Simulation summary

Compound, System, Theory, Remark, Width of a shear domain wall (Frenkel-Kontorova model) [nm]
"In2S3 bilayer (α-In2Se3 type) with the upper layer fourfold side down on the lower layer fourfold side up, sliding from AcBbA BcCaB to AcBbA CaAbC", "biaxially strained by +4%, stacking written from the bottom layer up, anion sites capitalized", rev-vdW-DF2, the same calculation in r2SCAN+rVV10 missed its lab check, 2.85
a bilayer of MoSSe (Se-Mo-S from the bottom) on MoSSe (S-Mo-Se from the bottom) sliding from AbA BcB to AbA CaC stacking, "under a vertical pressure of 2 GPa, sites lettered from the bottom, anions in capitals", optB86b-vdW, the same calculation in r2SCAN+rVV10 missed its lab check; sensitive to the choice of valence shells, 2.99